| Formula | Theory | Remark | Reaction energy with each species adsorbed separately [eV] |
|---|---|---|---|
| step in which adsorbed CH₃CH₂C(O)CHCCHC and adsorbed O react to give adsorbed CH₃CHC(O)CHCCHC and adsorbed OH on Ru(0001) | r2SCAN+rVV10//rev-vdW-DF2 | not checked against measurements | 0.48 |
| decomposition of surface-bound CH₃F to surface-bound CH₃ and fluorine adatom on Mo(111) | RPBE//rev-vdW-DF2 | not checked against measurements | -2.03 |